crystal, space group, theory, remark, second-order NLO tensor element d22 [pm/V]
SrNbAsO6, "P312, #149", r2SCAN, signs depend on the cell's orientation, 3.59